DFT results

Formula	Symmetry	Case	Theory	Remark	Result
Pt5SSe8Te	P3m1	-	r2SCAN-L	doubtful: it includes the strain energy of another functional's geometry	energy of formation -0.38 eV/atom
B$_2$Ba$_2$CaO$_6$	#166	-	DFT (PBEsol)	-	mean electron mass 0.50 m_e
Li-In compound LiIn$_7$	#225	-	SevenNet-l3i5 (machine-learned potential)	-	shear modulus (Hill average) 1.18 GPa; Young's modulus (Hill average) 3.50 GPa; elastic constant C11 34.39 GPa; elastic constant C12 30.97 GPa; elastic constant C44 0.92 GPa; Poisson's ratio (Hill average) 0.482
AlGaS2Se	Cm	-	DFT-LDA	-	volume 21.6 Å³/atom
AgScPt2Ga2	P-3m1	-	PET-MAD-S 1.6 (machine-learned potential)	-	lowest optical phonon at the zone centre (negative if imaginary) 44.25 cm⁻¹
titanium vanadium nitride (TiVN$_2$)	#166	[11$\bar{2}$0] axis strained uniaxially by -1.2%	DFT (r2SCAN)	-	lattice constant c 14.45 Å; density 5.835 g/cm³; mean distance to the nearest neighbour 2.075 Å; shortest distance from Ti to its first shell of neighbours 2.084 Å; longest distance from Ti to its first shell of neighbours 2.096 Å; mean transverse strain 0.299 %
Li10Zn4O9	P42/nmc	+1.5% biaxial strain in the (001) plane	hybrid DFT (HSE06)	-	strain normal to the (001) plane -1.120 %
P	#166	-	r2SCAN+D3(BJ)	-	density of states within about 0.2 eV of the Fermi level 0.123 states/eV per atom